According to PBEsol, MgZnGe [F-43m] has a lowest optical phonon at the zone centre (negative if imaginary) of 171.4 cm⁻¹ and an electrons' mean free path at 300 K of 13.90 nm.

At the r2SCAN level, MgScTiCSn [Pmmm] (+2.25% uniaxial strain along [010]) shows a lowest optical phonon at the zone centre (negative if imaginary) of 120.9 cm⁻¹.

At the r2SCAN level, In2CCl2 [P-3m1] shows a lowest optical phonon at the zone centre (negative if imaginary) of 83.51 cm⁻¹.

At the EAM (force field) level, MoSi2-type Ti2Pd [I4/mmm] (-0.75% uniaxial strain along [100]) shows a lowest optical phonon at the zone centre (negative if imaginary) of 182.9 cm⁻¹.

At the PET-OMat-S (machine-learned potential) level, W2IrNi [Pmmm] shows a lowest optical phonon at the zone centre (negative if imaginary) of 86.62 cm⁻¹.

At the r2SCAN level, VReSb4 [Cm] shows a lowest optical phonon at the zone centre (negative if imaginary) of 93.04 cm⁻¹.

At the PBEsol level, Ir6Zn3ZrAl2 [Immm] (+1.5% equibiaxial strain in (100), other strain components zero) shows a lowest optical phonon at the zone centre (negative if imaginary) of 81.85 cm⁻¹.

According to HSE06, CaAu2In [P4/mmm] has a lowest optical phonon at the zone centre (negative if imaginary) of 31.74 cm⁻¹.

At the HSE03 level, SnZrSiGeO7 [P1] shows a lowest optical phonon at the zone centre (negative if imaginary) of 62.13 cm⁻¹.

At the PBEsol level, ScCdNi4 [F-43m] (+2% uniaxial strain along [001]) shows a lowest optical phonon at the zone centre (negative if imaginary) of 128.7 cm⁻¹.

According to BLYP+D3, rock-salt CaO [Fm-3m] (-2% biaxial strain in the (110) plane) has a lowest optical phonon at the zone centre (negative if imaginary) of 286.4 cm⁻¹.

According to r2SCAN+D3(BJ), 1T-VSe2 [P-3m1] (+4.5% shear strain between [1-100] and [11-20]) has a lowest optical phonon at the zone centre (negative if imaginary) of 140.9 cm⁻¹.

According to r2SCAN, MgSbSe2I [C2/m] (uniaxially strained by -1.6% along [100]) has a lowest optical phonon at the zone centre (negative if imaginary) of 36.66 cm⁻¹, a mean electronic relative permittivity of 7.871 and a long-wavelength refractive index (mean over directions) of 2.806.

At the PBEsol level, CdZn3SeTe3 [Amm2] (biaxially strained by -0.5% in the (010) plane) shows a lowest optical phonon at the zone centre (negative if imaginary) of 37.39 cm⁻¹.

According to r2SCAN, Hf3Ir6Zn2Ga [Immm] has a lowest optical phonon at the zone centre (negative if imaginary) of 87.20 cm⁻¹.

At the Tersoff (force field) level, zinc-blende SiGe [F-43m] (+2.4% shear strain between [001] and [110]) shows a lowest optical phonon at the zone centre (negative if imaginary) of 439.8 cm⁻¹.

According to HSE06, ScPtPdIn [F-43m] (biaxially strained by -2.4% in the (111) plane) has a lowest optical phonon at the zone centre (negative if imaginary) of 74.02 cm⁻¹.

According to PBEsol, TlScS2 [P63/mmc] has a lowest optical phonon at the zone centre (negative if imaginary) of 35.48 cm⁻¹, a mean lattice thermal conductivity at 300 K of 2.503 W/(m K), a lattice thermal conductivity across the c axis at 300 K of 2.985 W/(m K), a lattice thermal conductivity along the c axis at 300 K of 1.538 W/(m K) and a mean lattice thermal conductivity at 300 K with a single isotope of each element of 2.510 W/(m K).

At the PET-MAD-S 1.6 (machine-learned potential) level, TiTa2Si2 [P4/mbm] shows a lowest optical phonon at the zone centre (negative if imaginary) of 107.8 cm⁻¹.

According to r2SCAN+rVV10, W2TiMoSe8 [Pmm2] (+0.75% shear strain between [010] and [100]) has a lowest optical phonon at the zone centre (negative if imaginary) of 21.86 cm⁻¹.

According to PBEsol, GaAl2As2Sb [I-4m2] (+2.25% uniaxial strain along [100]) has a lowest optical phonon at the zone centre (negative if imaginary) of 64.66 cm⁻¹, a mean lattice thermal conductivity at 300 K of 26.70 W/(m K), a lattice thermal conductivity across the c axis at 300 K of 29.40 W/(m K) and a mean lattice thermal conductivity at 300 K with a single isotope of each element of 27.07 W/(m K).

According to PET-OMat-S (machine-learned potential), Sc2Ag2C [R-3m] has a lowest optical phonon at the zone centre (negative if imaginary) of 66.15 cm⁻¹.

At the PBEsol level, Y6Co4NiPd [I4/mmm] (+2.4% axial strain along [100] at fixed cross-section) shows a lowest optical phonon at the zone centre (negative if imaginary) of 60.32 cm⁻¹.

According to MACE-MPA-0 (machine-learned potential), Ca2Zn3 [Immm] has a lowest optical phonon at the zone centre (negative if imaginary) of 63.91 cm⁻¹.